formula, space group, method, calculated direct band gap [eV]
trigonal Ba1 O6 Ru1 Ti1, "P312, No. 149", HSE06 hybrid DFT, 1.61
C16H20CuMo6N6O22, P-1, r²SCAN+rVV10, 1.29